DFT results

Formula	Space group	Case	Functional	Result
ordered Zr0.5Ti0.5SeS	P3m1, no. 156	+0.5% (0001) biaxial strain	DFT-LDA	theoretical VBM–CBM gap 0.00 eV
Ag2V3S6Te	P-62m, no. 189	ε = +2.4% along [1-100], all other strain components zero	vdW-DF	DOS within ~0.4 eV of EF 0.481 states/eV per atom